| Formula | Space group | Case | Theory | Result |
|---|---|---|---|---|
| Ag2PdF4 | - | (010) film, about 9 Å thick (on the ordered crystal's own axes), with H for the outermost F | HSEsol | IP 6.51 eV |
| Ca6Pd2Ge | P31m | neutral Ca-on-Pd antisite defect, 27-atom supercell | DFT (PBEsol) | DOS near E_F (about ±0.4 eV) 0.681 states/eV per atom |
| IrCuAl2 | Cmme | Ge substituting for Al (14-fold site), 1 in 24 | DFT (r2SCAN) | DOS near E_F (about ±0.4 eV) 0.146 states/eV per atom |
| V3Te | Pm-3n | - | DFT (r2SCAN) | DOS near E_F (about ±0.4 eV) 0.616 states/eV per atom; G_H 106.2 GPa; Hill Young's modulus E_H 268.7 GPa; single-crystal elastic constant C11 365.2 GPa; single-crystal elastic constant C12 103.5 GPa; single-crystal elastic constant C44 92.29 GPa |